DFT results

Q: What does r²SCAN give for Ga2TaGe2 [P4mm]?
A: The crystallographic density Dx is 8.23 g/cm³, the formation energy with respect to competing phases is 217 meV per atom, the energy of cohesion is 4.22 eV per atom and the DOS at the Fermi level is 0.26 per eV per atom.

Q: What does r²SCAN+U give for CoZnO2 [I-42d]?
A: The crystallographic density Dx is 5.45 g/cm³ and the formation energy with respect to competing phases is 12 meV per atom.

Task: estimate the r²SCAN+rVV10 result for RhSiSe3Cl [P21/m].
Answer: crystallographic density Dx 3.67 g/cm³, formation energy with respect to competing phases 79 meV per atom and energy of cohesion 4.00 eV per atom

Task: estimate the r²SCAN+rVV10 result for ZnSbCl7 [R3m].
Answer: crystallographic density Dx 2.82 g/cm³, formation energy with respect to competing phases 86 meV per atom and energy of cohesion 2.51 eV per atom

Q: What does r²SCAN give for Ni4SrSi [Cccm]?
A: The crystallographic density Dx is 6.85 g/cm³, the formation energy with respect to competing phases is 87 meV per atom, the energy of cohesion is 4.43 eV per atom and the DOS at the Fermi level is 0.45 per eV per atom.

Q: What does r²SCAN give for MnBeF6 [P21/c]?
A: The crystallographic density Dx is 2.96 g/cm³, the formation energy with respect to competing phases is 5 meV per atom and the energy of cohesion is 4.45 eV per atom.

Q: What does r²SCAN give for Ni23La6 [Fm-3m]?
A: The crystallographic density Dx is 8.49 g/cm³, the formation energy with respect to competing phases is 87 meV per atom, the energy of cohesion is 4.67 eV per atom and the DOS at the Fermi level is 0.73 per eV per atom.

Q: What does r²SCAN give for In2AuZr2 [Pbam]?
A: The crystallographic density Dx is 9.59 g/cm³, the formation energy with respect to competing phases is 49 meV per atom, the energy of cohesion is 4.41 eV per atom and the DOS at the Fermi level is 0.48 per eV per atom.